{"formula": "interstitial H near the interface of SiO2 on relaxed Si0.25Ge0.75(001)", "case": "8.7 Å from interface 1 toward the Si0.25Ge0.75 bulk, bonded to 1 Ge and 1 Si when q = +1, to 1 Si when q = -1", "xc": "HSE", "remark": "one site in one model; a metastable level; its depth differs with its charge; this method missed its lab check; includes rebonding", "ε_vert(-1→0) − E_VBM(Si0.25Ge0.75) [eV]": -0.08, "E_rel (q: -1 → 0, after the vertical transition) [eV]": 0.29, "configuration-coordinate difference ΔQ between the 0 and -1 charge states [amu^½ Å]": 7.7}